Task: estimate the rev-vdW-DF2//r²SCAN+rVV10 result for the reaction Sn* + 4 F* + PMe3(g) → Sn vacancy + SnF4(PMe3)(g) at a top Sn atom (originally bonded to 6 F) on SnF4(001) facet (1.65 nm² surface cell) (remark: not checked against measurements).
Answer: overall reaction energy per atom removed 1.86 eV

Task: estimate the HSE06-D3(BJ)//r²SCAN+rVV10 result for the reaction Y* + 3 F* + Sn(acac)2(g) → Y vacancy + YF2(acac)(g) + SnF(acac)(g) at a top Y atom (originally bonded to 8 F) on YF3(010) facet (1.66 nm² surface cell) (remark: r2SCAN+rVV10 missed its lab check on which materials etch).
Answer: overall reaction energy per atom removed 4.88 eV

Q: What does rev-vdW-DF2//r²SCAN+rVV10 give for the reaction Cu* + HCl(g) + NH3(g) → CuCl(NH3)(g) + 0.5 H2(g) at the added Cu atom (originally bonded to 3 Cu) on adatom on Cu(111) (1.37 nm² surface cell) (remark: not checked against measurements)?
A: The overall reaction energy per atom removed is -0.66 eV.

Q: What does RPBE//r²SCAN+rVV10 give for the reaction Zn* + 2 F* + Hacac(g) → ZnF(acac)(g) + HF(g) at the added Zn atom (originally bonded to 5 F) on ZnF2(110) with a single extra ZnF2 formula unit (1.65 nm² surface cell) (remark: r2SCAN+rVV10 missed its lab check on which materials etch)?
A: The overall reaction energy per atom removed is 0.45 eV.

Task: estimate the r²SCAN+rVV10 result for the etch reaction InF3(s) + 2 HCl(g) → InFCl2(g) + 2 HF(g) of bulk InF3 crystal [R-3c].
Answer: overall reaction energy per atom removed 2.40 eV

Task: estimate the rev-vdW-DF2//r²SCAN+rVV10 result for the reaction Rh* + 3 HCOOH(g) → Rh(HCOO)3(g) + 1.5 H2(g) at the added Rh atom (originally bonded to 3 Rh) on Rh(111) with an adatom (1.55 nm² cell) (remark: not checked against measurements; its electronic state is in doubt; r2SCAN+rVV10's magnetism here may be an artefact).
Answer: overall reaction energy per atom removed 0.63 eV

Q: What does HSE06-D3(BJ)//r²SCAN+rVV10 give for the reaction Al* + 3 F* + C2H6(g) → Al vacancy + AlF2(C2H5)(g) + HF(g) at a top Al atom (originally bonded to 5 F) on amorphous AlF3 (1.39 nm² cell) (remark: r2SCAN+rVV10 missed its lab check on which materials etch; one site of one small amorphous model)?
A: The overall reaction energy per atom removed is 5.66 eV.

Task: estimate the ωB97M-V//r²SCAN+rVV10 result for the etch reaction MgF2(s) + 2 HBr(g) → MgBr2(g) + 2 HF(g) of bulk MgF2 [P42/mnm] (remark: only r2SCAN+rVV10 has a lab check's verdict).
Answer: overall reaction energy per atom removed 3.58 eV

Q: What does ωB97M-V//r²SCAN+rVV10 give for the reaction Co* + 2 Cl* + 2 NH3(g) → Co vacancy + CoCl2(NH3)2(g) at a top Co atom (originally bonded to 5 Cl) on CoCl2(10-14) facet (1.49 nm² surface cell) (remark: not checked against measurements; another spin state is close in energy)?
A: The overall reaction energy per atom removed is 0.83 eV.

Task: estimate the RPBE//r²SCAN+rVV10 result for the reaction Zr* + 4 F* + 3 SiBr4(g) → Zr vacancy + ZrFBr3(g) + 3 SiFBr3(g) at a top Zr atom (originally bonded to 6 F) on β-ZrF4(100) (1.54 nm² cell) (remark: r2SCAN+rVV10 missed its lab check on which materials etch).
Answer: overall reaction energy per atom removed -0.02 eV

Task: estimate the RPBE//r²SCAN+rVV10 result for the etch reaction ZnO(s) + 2 HCl(g) + PEt3(g) → ZnCl2(PEt3)(g) + H2O(g) of bulk ZnO crystal [P63mc] (remark: only r2SCAN+rVV10 has a lab check's verdict).
Answer: overall reaction energy per atom removed -1.64 eV

Task: estimate the RPBE//r²SCAN+rVV10 result for the reaction La* + 3 F* + 2 HNMe2(g) → La vacancy + LaF(NMe2)2(g) + 2 HF(g) at a top La atom (originally bonded to 9 F) on LaF3(0001) facet (1.33 nm² surface cell) (remark: r2SCAN+rVV10 missed its lab check on which materials etch).
Answer: overall reaction energy per atom removed 6.17 eV

Task: estimate the HSE06-D3(BJ)//r²SCAN+rVV10 result for the reaction Hf* + 4 CF3COOH(g) → Hf vacancy holding 4 H + Hf(CF3COO)4(g) at a top Hf atom (originally bonded to 6 O) on clean (-111) facet of m-HfO2 (1.31 nm² surface cell) (remark: r2SCAN+rVV10 missed its lab check on which materials etch).
Answer: overall reaction energy per atom removed -1.35 eV

Q: What does ωB97M-V//r²SCAN+rVV10 give for the etch reaction HfF4(s) + CH3SH(g) → HfF3(SCH3)(g) + HF(g) of bulk HfF4 [C2/c] (remark: only r2SCAN+rVV10 has a lab check's verdict)?
A: The overall reaction energy per atom removed is 3.72 eV.

Task: estimate the r²SCAN+rVV10 result for the reaction Ni* + 2 Cl* + 2 PEt3(g) → Ni vacancy + NiCl2(PEt3)2(g) at a top Ni atom (originally bonded to 5 Cl) on NiCl2(10-14) (1.44 nm² cell) (remark: not checked against measurements; another spin state is close in energy).
Answer: overall reaction energy per atom removed -0.11 eV

Task: estimate the rev-vdW-DF2//r²SCAN+rVV10 result for the reaction Al* + 3 F* + 2 Al(CH3)3(g) → Al vacancy + 3 AlF(CH3)2(g) at a top Al atom (originally bonded to 3 F and 3 O) on fluorinated α-Al2O3(0001) with 10.2 F/nm² (restructured surface, 1.37 nm² supercell) (remark: r2SCAN+rVV10 missed its lab check on which materials etch; the starting site has a lower form; the surface has many rebuilt forms, and lower ones may exist).
Answer: overall reaction energy per atom removed 3.45 eV

Q: What does HSE06-D3(BJ)//r²SCAN+rVV10 give for the reaction Ni* + 2 CH3OH(g) → Ni vacancy holding 2 H + Ni(OCH3)2(g) at a top Ni atom (originally bonded to 5 O) on bare NiO(100) (1.38 nm² cell) (remark: r2SCAN+rVV10 missed its lab check on which materials etch)?
A: The overall reaction energy per atom removed is 2.29 eV.

Q: What does rev-vdW-DF2//r²SCAN+rVV10 give for the reaction Hf* + 4 F* + C2H6(g) → Hf vacancy + HfF3(C2H5)(g) + HF(g) at a top Hf atom (originally bonded to already come out onto the surface, 6.3 Å from its site, and has 6 F) on fluorinated (-111) facet of m-HfO2 carrying 18.3 F per square nanometre (restructured surface, 1.31 nm² supercell) (remark: r2SCAN+rVV10 missed its lab check on which materials etch; the surface has many rebuilt forms, and lower ones may exist; the surface is metastable, as it has a lower form)?
A: The overall reaction energy per atom removed is 4.52 eV.

Q: What does rev-vdW-DF2//r²SCAN+rVV10 give for the etch reaction GaF3(s) + 2 HNMe2(g) → GaF(NMe2)2(g) + 2 HF(g) of bulk GaF3 crystal [R-3c] (remark: only r2SCAN+rVV10 has a lab check's verdict)?
A: The overall reaction energy per atom removed is 2.90 eV.

Task: estimate the ωB97M-V//r²SCAN+rVV10 result for the reaction Ga* + 3 F* + 3 Zn(C2H5)2(g) → Ga vacancy + Ga(C2H5)3(g) + 3 ZnF(C2H5)(g) at a top Ga atom (originally bonded to 3 F and 2 O) on fluorinated β-Ga2O3(010) with 11.6×10¹⁴ F/cm² (1.37 nm² surface cell) (remark: r2SCAN+rVV10 missed its lab check on which materials etch; the surface is metastable, as it has a lower form).
Answer: overall reaction energy per atom removed 4.12 eV

Task: estimate the r²SCAN+rVV10 result for the etch reaction 1/2 In2O3(s) + 3 HCl(g) + pyridine(g) → InCl3(py)(g) + 1.5 H2O(g) (py = pyridine) of bulk In2O3 crystal [Ia-3].
Answer: overall reaction energy per atom removed -1.55 eV

Task: estimate the rev-vdW-DF2//r²SCAN+rVV10 result for the reaction Hf* + 4 F* + 2 Hhfac(g) → Hf vacancy + HfF2(hfac)2(g) + 2 HF(g) at a top Hf atom (originally bonded to 6 F) on amorphous-phase HfOF2 (1.39 nm² surface cell) (remark: r2SCAN+rVV10 missed its lab check on which materials etch; one site of one small amorphous model).
Answer: overall reaction energy per atom removed 1.96 eV

Q: What does rev-vdW-DF2//r²SCAN+rVV10 give for the reaction Cr* + 3 Hhfac(g) → Cr vacancy holding 3 H + Cr(hfac)3(g) at a top Cr atom (originally bonded to 5 O) on bare (01-12) facet of Cr2O3 (1.32 nm² surface cell) (remark: r2SCAN+rVV10 missed its lab check on which materials etch)?
A: The overall reaction energy per atom removed is -2.21 eV.

Task: estimate the ωB97M-V//r²SCAN+rVV10 result for the reaction Sr* + 2 F* + Si(CH3)3(OCH3)(g) → Sr vacancy + SrF(OCH3)(g) + SiF(CH3)3(g) at a top Sr atom (originally bonded to 7 F) on SrF2(111) facet (1.29 nm² surface cell) (remark: r2SCAN+rVV10 missed its lab check on which materials etch).
Answer: overall reaction energy per atom removed 7.06 eV

Q: What does HSE06-D3(BJ)//r²SCAN+rVV10 give for the etch reaction MgCl2(s) + CH3CN(g) → MgCl2(CH3CN)(g) of bulk MgCl2 crystal [R-3m] (remark: only r2SCAN+rVV10 has a lab check's verdict)?
A: The overall reaction energy per atom removed is 1.68 eV.

Task: estimate the rev-vdW-DF2//r²SCAN+rVV10 result for the reaction Zr* + 4 F* + 2 Hacac(g) → Zr vacancy + ZrF2(acac)2(g) + 2 HF(g) at a top Zr atom (originally bonded to 6 F) on β-ZrF4(-111) surface (1.80 nm² surface cell) (remark: r2SCAN+rVV10 missed its lab check on which materials etch).
Answer: overall reaction energy per atom removed 1.79 eV

Q: What does rev-vdW-DF2//r²SCAN+rVV10 give for the reaction Zn* + 2 Cl* + CH4(g) → Zn vacancy + ZnCl(CH3)(g) + HCl(g) at a top Zn atom (originally bonded to 4 Cl) on δ-ZnCl2 cut to expose its (100) plane (1.82 nm² surface cell) (remark: r2SCAN+rVV10 missed its lab check on which materials etch)?
A: The overall reaction energy per atom removed is 3.47 eV.

Task: estimate the RPBE//r²SCAN+rVV10 result for the etch reaction AgCl(s) + NH3(g) → AgCl(NH3)(g) of bulk AgCl [Fm-3m] (remark: only r2SCAN+rVV10 has a lab check's verdict).
Answer: overall reaction energy per atom removed -0.08 eV

Task: estimate the rev-vdW-DF2//r²SCAN+rVV10 result for the reaction Cu* + Cl* + CH3COOH(g) → Cu vacancy + Cu(CH3COO)(g) + HCl(g) at a top Cu atom (originally bonded to 3 Cl) on CuCl(110) (1.60 nm² cell) (remark: r2SCAN+rVV10 missed its lab check on which materials etch; the whole slab distorted, so it may not be the real surface).
Answer: overall reaction energy per atom removed 3.42 eV

Task: estimate the r²SCAN+rVV10 result for the reaction Sn* + 4 F* + 4 Al(CH3)3(g) → Sn vacancy + Sn(CH3)4(g) + 4 AlF(CH3)2(g) at a top Sn atom (originally bonded to 5 O and 1 F) on rutile-structured SnO2(110) after surface fluorination to 9.3 F/nm² (1.29 nm² surface cell) (remark: this method missed its lab check on which materials etch; sensitive to the slab's thickness; the last uptake includes an O atom's return to its site).
Answer: overall reaction energy per atom removed 0.62 eV

Task: estimate the RPBE//r²SCAN+rVV10 result for the reaction Ru* + 3 CO(g) → Ru(CO)3(g) at the added Ru atom (originally bonded to 3 Ru) on adatom on Ru(0001) (1.57 nm² surface cell) (remark: not checked against measurements; its electronic state is in doubt).
Answer: overall reaction energy per atom removed -1.94 eV